Computed values

formula & case & functional & remark & vacancy formation energy (relative to O2 at 0 K, uncorrected) [eV] \\
\hline
metal-ferroelectric-metal stack of (111)-oriented Pca2_1 Hf0.5Zr0.5O2 and Rh(111) electrodes at zero bias & 6 cation planes thick, ordered alloy, fcc Rh strained to fit the film, abrupt single-domain model, polarization counted from cubic fluorite, polarized from bottom to top, with one O vacancy in the outermost layer at the top interface, one per 45 Å², neutral cell & PBEsol with a finer k-mesh on r²SCAN+rVV10 geometries & not checked against measurements & 3.27 \\
a shorted capacitor of polar (Pca21) Hf0.5Zr0.5O2 (001) between Co-ended CoSi2(001) electrodes & 8 cation planes thick, ordered alloy, fluorite-type CoSi2 strained to fit the film, abrupt single-domain model, polarization counted from cubic fluorite, polarized from bottom to top, with one O vacancy in the outermost layer at the bottom interface, one per 53 Å², neutral cell & PBEsol on r²SCAN+rVV10 geometries & not checked against measurements; the electrode is strained by up to 5.1% & 4.00 \\
a shorted capacitor of polar (Pca21) Hf0.5Zr0.5O2 (001) between Mo(110) electrodes & 8 cation planes thick, ordered alloy, bcc Mo strained to fit the film, abrupt single-domain model, polarization counted from cubic fluorite, polarized from bottom to top, with one O vacancy between cation planes 4 and 5 from the bottom, on a site that is threefold in the bulk, one per 79 Å², neutral cell & LDA on r²SCAN+rVV10 geometries & not checked against measurements & 6.74 \\